gas-phase protolytic ligand exchange between WF6 and (CH3)2NNH2 forming W(CH3N(CH3)NH)F5 and HF by PW6B95-D3(BJ)//ωB97X-D3(BJ) (remark: the same calculation in ωB97M-V missed its lab check on activation energies) → singlet TS enthalpy relative to isolated reactants (T = 298 K) 55.8 kJ mol⁻¹